Cu2SnBi (P-6m2), Sn-site In, 1/8 substitution
functional: GGA-PBE
a-axis lattice constant: 4.318 Å
unit-cell parameter c: 5.151 Å
doped-site bond distance d_avg, averaged over the 6 nearest neighbours: 2.810 Å
lattice volume change on a per-atom basis: -0.107 %

NbMoW2Te8 (Pm)
functional: PBE+D3(BJ)
crystal density: 8.895 g/cm3
average nearest-neighbor distance ⟨d_NN⟩: 2.748 Å
a-axis lattice constant: 6.383 Å
b: 3.498 Å
unit-cell parameter c: 13.22 Å
conventional unit cell angle β: 94.14 degrees

Zr4CN3 (C2/m)
functional: r²SCAN
density of states N(E) averaged over approximately E_F ± 0.2 eV: 0.281 states/eV per atom

Ni2In3, (0001) slab, approx. thickness 10 Å, Ge instead of the outermost In
functional: DFT-LDA
workfunction: 4.93 eV